First-principles data

Formula  Symmetry  Method  Result
MgZn2Sc2O6  R3m  r²SCAN+D3(BJ)  harmonic average of the effective mass of holes over crystal directions 1.035 m_e
Zr2CN  P4mm  DFT (LDA)  electronic DOS in a window of about ±0.4 eV centered on the Fermi energy 0.263 states/eV per atom